dissociation of adsorbed O2 into 2 O adatoms on Ru(0001) with C2H5 preadsorbed at 2.9 nm⁻², A = 1.02 nm² | harmonic transition-state theory on r2SCAN+rVV10//rev-vdW-DF2 (remark: the same calculation in rev-vdW-DF2 missed its lab check on clean surfaces' barriers; an adsorbed state may be short-lived; it may split as it lands; the layer rearranges into a higher form than its reference, and a lower one may exist; the search may have missed a lower arrangement of the layer; no saddle, as the path falls straight to the products) | log10 of the forward rate constant in s⁻¹ at 200 °C 10.2 | log10 of the forward rate constant in s⁻¹ at 300 °C 10.8 | log10 of the forward rate constant in s⁻¹ at 400 °C 11.2
on Mo(110), the step Mo(cyclo-CCHCHCHCH)(a) → Mo(a) + cyclo-CCHCHCHCH(a) | harmonic transition-state theory on r2SCAN+rVV10//rev-vdW-DF2 (remark: the same calculation in rev-vdW-DF2 missed its lab check on barriers; the saddle has no imaginary mode on a rigid slab) | log10 of the forward rate constant in s⁻¹ at 200 °C 10.6 | log10 of the forward rate constant in s⁻¹ at 300 °C 10.9 | log10 of the forward rate constant in s⁻¹ at 400 °C 11.1 | common logarithm of the rate constant of the back reaction in s⁻¹ per site, at 300 °C and unit coverages 10.2